First-principles data

Within r²SCAN+rVV10, Nb at the Bi position (NbBi) in rhombohedral Bi₂Te₃ [R-3m, rhombohedral] (remark: the spin is unsure) is found to have a number of singly occupied orbitals in the +2 charge state of 0.0, a number of singly occupied orbitals in the +1 charge state of 1, a number of singly occupied orbitals in the 0 charge state of 2, a number of singly occupied orbitals in the -1 charge state of 3, an on-site magnetic moment of Nb in the +1 charge state, integrated over the PAW sphere of 0.85 μB and an on-site magnetic moment of Nb in the 0 charge state, integrated over the PAW sphere of 1.40 μB.
Within G0W0@ωB97X-D3(BJ)//ωB97X-D3(BJ), gaseous AsH2(vinyl) (name: vinylarsine) is found to have an ionisation energy of occupied level 1, counted from the highest, degenerate levels grouped of 9.8 eV, an ionisation energy of occupied level 2, counted from the highest, degenerate levels grouped of 10.4 eV, an ionisation energy of occupied level 3, counted from the highest, degenerate levels grouped of 12.0 eV, an ionisation energy of occupied level 4, counted from the highest, degenerate levels grouped of 13.1 eV, an ionisation energy of occupied level 5, counted from the highest, degenerate levels grouped of 14.4 eV and an ionisation energy of occupied level 6, counted from the highest, degenerate levels grouped of 16.1 eV.
Within r²SCAN, an O vacancy filled by one H in amorphous In-Hf-Zn oxide, In:Hf:Zn atomic ratio 3:1:2 (defect charge state 0, H forming bonds of 1.65 Å with Zn and of 2.18 and 2.18 Å with Hf, minimum H–O separation 2.34 Å) (remark: a learned potential made the glass) is found to have a Bader atomic charge of H of -0.54 e.
a van der Waals heterobilayer of MgCl₂ on SnS₂, antiparallel, with an interlayer shift halfway between AbC AcB and AbC BaC stacking (bottom-up stacking notation, uppercase anions, strained into a commensurate 1×1 cell) was studied in HSE06-D3(BJ) on r²SCAN+rVV10 geometries (remark: not checked against measurements), where its potential step (top vacuum minus bottom vacuum) equals 62.5 mV.
Within HSE06, the Ta–Mg complex (TaHf–MgHf) in HfO₂ [Pca2₁, orthorhombic] (charge -2, spin 1/2, about C1 symmetry, nucleus: Ta with 7 O at 1.94 to 2.40 Å, part of the defect and with the most spin) (remark: transition-metal guests' couplings missed their lab check; much of the isotropic part may be the PAW potential's error; the PAW potential made test molecules' isotropic parts too large; the electron may be partly the host's own; the orbital term is left out, and may be large; the isotropic part lacks core polarization; in a test radical the isotropic part was over 25% off the all-electron value) is found to have an isotropic hyperfine coupling constant of ¹⁸¹Ta of -435 MHz.
Within harmonic transition-state theory on RPBE//rev-vdW-DF2, the surface reaction AlH(CH₃)₂(ads) → Al(CH₃)₂(ads) + H(ads) on Al/Ni-terminated NiAl(110) initially covered with CH₂CHCH₂ at 3.2 per nm² (slab cell with a surface area of 0.94 nm²) (remark: the layer rearranges into a lower form than its reference) is found to have a log10 kb (s⁻¹ per site, unit coverages) at 300 °C of 8.9.
A surface O atom (bonded to H and Si, and to Hf of the adsorbate; donating an H bond to O; level with the adsorbate-free surface's top heavy atom) beside the adsorbed product of the step O-HfCl3* + H → O-HfCl2* + HCl (earlier: HfCl4 binds at O-H and loses Cl as HCl) on OH-terminated α-cristobalite SiO₂(101) bearing 4.9 single Si–OH groups per square nanometer (coverage 0.61 × 10¹⁴ cm⁻²) was studied in HSE06 ΔSCF on r²SCAN+rVV10 geometries (remark: its lab check passed, but had no case like this; the product may have lower forms), where its O 1s BE (vs. E_vac of the adsorbate-free surface, one-point calibration to experiment) equals 539.42 eV and its EB(O 1s) − EB(substrate O 1s) equals 1.47 eV.
Within PBEsol, the band of the antisymmetric C-H stretch of CH2 bonded to C and Si (mixed with the antisymmetric C-H stretch of CH3 bonded to C; one mode per cell) at the reacting site after the step O-H* + Si(nPr)Cl3 → O-Si(nPr)Cl2* + HCl on hydroxylated α-Al2O3(0001), with 15.3 bridging OH per nm² (1.4 nm² cell) (remark: the product may have lower forms) is found to have a mean length of the bonds involved in the stretch of 1.104 Å.
self-trapped holes (a peroxide at charge +2) in amorphous Ga-Zn oxide (Ga:Zn = 1:5) (mean value for sites at the upper edge of the valence band) was studied in HSE06 (relaxed in HSE06) (remark: a learned potential made the glass; not checked against measurements, and a related check on crystals missed), where its effective U of the defect equals -0.73 eV.
Zr at the Mo position (ZrMo) in MoN [Pnma, orthorhombic] (rich limits from the elemental reference phases or the onset of spontaneous vacancy formation, neglecting secondary compound phases) was studied in r²SCAN (remark: not checked against measurements; the perfect host can distort, which makes this less sure), where its Zr impurity formation energy in the Mo-rich limit, referenced to bulk Zr equals -1.86 eV and its Zr impurity formation energy in the N-rich limit, referenced to bulk Zr equals -2.89 eV.
The reaction Y(PMe3)* + 3 F* → Y vacancy + YF3(PMe3)(g) at a top Y atom (originally bonded to 3 O and 3 F) on F-terminated bixbyite Y₂O₃(111) (3.1 F nm⁻²) (1.94 nm² slab cell) was studied in HSE06-D3(BJ)//r²SCAN+rVV10 (remark: not checked against measurements; a state may be metastable), where its ΔE_des of the etch product equals 8.19 eV.
a single C adatom on bare InP(110) was studied in r²SCAN+rVV10 (remark: not checked against measurements; a lower site may have been missed; one such structure, met by chance), where its Ead from the free atom, after surface incorporation or rearrangement equals -4.637 eV.
N on C's site next to Si on C's site in 4H-SiC [P63mc] (4H polytype, charge 0, spin 1/2, on the hexagonal site of C and the quasi-cubic site of C, about Cs symmetry, nucleus: Si with 2 C at 1.87 Å, 1 N at 1.91 Å and 1 Si at 2.17 Å, with the most spin) was studied in r²SCAN on HSE06 geometries (remark: this charge is never the stable one), where its net spin within the atom's Voronoi cell equals 0.183 electrons.
Within r²SCAN, vacancy-assisted Li migration in NbSi₂ [P6₂22, hexagonal] (substitutional on the Si site, paired with V_Si) (remark: not checked against measurements; activation energies built on it missed their lab check) is found to have an energy barrier for migration parallel to [001] of 0.85 eV, an upper bound on the barrier to 3D long-range migration, Em of 1.47 eV and a peak energy of the highest impurity–vacancy exchange step, measured from the most strongly bound impurity–vacancy pair of 0.19 eV.
The band of the antisymmetric N-H stretch of weakly hydrogen-bonded NH2 bonded to Si (one mode per cell) at the reacting site after the step N-H* + Hf(NEtMe)4 → N-Hf(NEtMe)3* + HNEtMe on β-Si₃N₄(0001) with NH₂ and NH coverages of 6.0 and 6.0 nm⁻² (1.5 nm² per periodic cell) was studied in r²SCAN+rVV10 (remark: such values missed their lab check in r2SCAN+rVV10; the product may have lower forms), where its band position (harmonic approximation) equals 3595 cm-1 and its harmonic wavenumber after deuteration (H → D) equals 2650 cm-1.
Ba at the Hf position (BaHf) in 1T-HfS₂ [P-3m1, trigonal] was studied in DD-RSH-CAM (remark: a lower state may be missing), where its lowest value of q among the stable charge states equals -2 e.
Interstitial Mg at the perfect screw dislocation in Si [Fd-3m] (Burgers vector 1/2⟨110⟩, line along ⟨110⟩, core structure: glide set, reconstructed with a double period, one defect per 15.4 Å of line) was studied in HSE06 on r²SCAN geometries (remark: the same calculation in r2SCAN missed its lab check; the clean core has a lower form, which was corrected for; an electronic state is unsure), where its binding energy to the dislocation (positive = attractive) for a mid-gap Fermi level, charge state +1 at the core and +2 in the bulk equals 1.11 eV, its binding energy to the dislocation in charge state +2 (positive = attractive) equals 1.04 eV and its binding energy to the dislocation in charge state +1 (positive = attractive) equals 1.46 eV.
Within rev-vdW-DF2, the Sb_2 cluster supported on bare rutile TiO₂(110) (non-reacted adsorption configuration) (remark: the same calculation in r2SCAN+rVV10 missed its lab check; depends on the slab's thickness) is found to have an energy of the heaped or upright form relative to the flat-lying form of 0.52 eV.
Within r²SCAN+rVV10, a Ni atom (bonded to 4 C, and to 2 Al and 2 Ru of the surface) of intact adsorbed NiCp2 on bare RuAl(110) (coverage 1.00 per nm²) (remark: partly dissociated, with a bond stretched by over 18%) is found to have a shortest Ni–C bond of 2.01 Å, a distance from Ni to its farthest bonded C neighbor of 2.20 Å, a min. Ni-Al bond length (to surface) of 2.33 Å, a longest Ni–Al bond length to the surface of 2.42 Å, a min. Ni-Ru bond length (to surface) of 2.57 Å and a longest Ni–Ru bond length to the surface of 2.61 Å.
The H–vacancy complex (Hᵢ–V_Zn) in OZn (M_tot = 1 μ_B at q = 0, M_tot = 0 μ_B at q = -1) was studied in HISS (remark: such values missed their lab check), where its luminescence band width at 0 K for capture of an electron by the defect with charge 0 equals 0.48 eV.
The reaction S-H* + AlMe3 → S-AlMe2* + CH4 (first ligand exchange) on Ge(100) (2×1) dimer surface, one SH and one H per dimer, SH on the same-side atom of successive dimers (in-plane supercell area 1.28 nm²) was studied in ωB97M-V//r²SCAN+rVV10 (remark: not checked against measurements), where its reactant adsorption energy (negative if bound) equals -0.82 eV, its net reaction energy including product desorption, from separated reactants to separated products equals -2.02 eV, its energy change from the separated reactants to the separated products, at the energetically preferred site found equals -2.07 eV, its product-complex energy relative to the separated reactants (products adsorbed, not yet desorbed) equals -2.20 eV and its desorption energy E_des (gaseous product) equals 0.18 eV.
Within r²SCAN ΔSCF on r²SCAN+rVV10 geometries, an N atom (bonded to 2 C and Si, and to Ru of the surface) of intact adsorbed SiH2(NEt2)2 on (2×2)-O_hcp/Ru(0001) at θ_O = 0.25 (coverage 0.57 × 10¹⁴ cm⁻²) (remark: its lab check passed, but had no case like this; partly dissociated, with a bond stretched by over 18%; at best metastable, as a reacted form is lower; a bond of the surface opens) is found to have a N 1s core-level binding energy (CLBE, Fermi-level reference, aligned to one measured peak) of 398.52 eV.
the second TS of Si-N bond scission by the H₂PO₄⁻ ion in aqueous solution (Si(NH₂)₂(OH)-N(SiH₃)₂ cluster model of silicon nitride) (3 further explicit waters, etchant at 1 mol/L, associative path; at this point: H transfer) was studied in B3LYP-D4/C-PCM, where its interatomic distance r(Si-N) for the bond to the departing group equals 1.764 Å and its imag. freq. (abs. value) equals 704 cm-1.
Within r²SCAN, BP (F-43m) with Si on 1.56% of the B sites (6.7×10²⁰ cm⁻³) (periodic array of neutral dopants, at the undoped r2SCAN lattice, no spin-orbit coupling) (remark: not checked against measurements) is found to have an rms electron–impurity matrix element times supercell volume at momentum transfer 0.69 Å⁻¹, 0.04 eV from the band edge of 13 eV Å³.